interstitial H near the interface of SiO2 on relaxed Si0.25Ge0.75(001), 2.8 Å from interface 2 in a-SiO$_2$, bonded to 1 Ge for q = +1 and to 1 H for q = -1 by DFT (r2SCAN) (remark: one site in one model; the defect moves or rebonds away from this site; the same calculation in HSE06 missed its lab check) => E$_t$ − E$_v$ (0/-1), Si$_{0.25}$Ge$_{0.75}$ 0.07 eV